Calculated properties

ordered SrZr0.5Ti0.5O3 (space group I4/m); PBEsol+U; calculated energy band gap 2.9 eV
ordered Sn0.25Ge0.25Si0.5O2 (space group Pm); PBE+D3(BJ) (remark: doubtful: it includes the strain energy of another functional's geometry); formation energy -2.0 eV atom⁻¹